Compound, Space group, Theory, Compression modulus [GPa]
Hf3Pb2CN, P21/m, r²SCAN, 66